Ta<sub>3</sub>Hf<sub>2</sub>C<sub>5</sub> in C2/m, No. 12, neutral Hf monovacancy, 30 atoms per supercell by PBE -> density of electronic states g(E) within roughly 0.4 eV on either side of the Fermi level 0.234 states/eV per atom
Si<sub>3</sub>GeO<sub>8</sub> in C2, No. 5 by rigid-ion Morse (force field) -> volume per atom 14.5 Å3/atom
TaHf<sub>3</sub>C<sub>2</sub>N<sub>2</sub> in R-3m, No. 166, Ti replacing Hf (next to 6 N), on 1 of 12 sublattice sites by PBE -> ΔE<sub>sub</sub> 0.23 eV
RuSeTe in Pmn21, neutral Ru-on-Se antisite, 24-atom cell by PBEsol -> net spin magnetic moment per cell 1.999 Bohr magnetons, maximum local spin moment 1.111 Bohr magnetons
MoW<sub>2</sub>GeSi<sub>5</sub> in Fmm2, No. 42 by PET-MAD-S 1.6 (machine-learned potential) -> volume per atom 13.6 Å3/atom
iridium oxide, thin film exposing the (001) face, ~10 Å thick by PBE -> density of electronic states g(E) within roughly 0.2 eV on either side of the Fermi level 0.655 states/eV per atom
AlIn<sub>2</sub>Cu<sub>3</sub>O<sub>6</sub> in C2/m, No. 12, (100) slab, 5.1 Å thick film by RPBE -> E<sub>vac</sub> − E<sub>CBM</sub> 4.06 eV
PbSiC<sub>2</sub> in P3m1, No. 156 by rSCAN -> theoretical E<sub>g</sub> (direct) 0.819 eV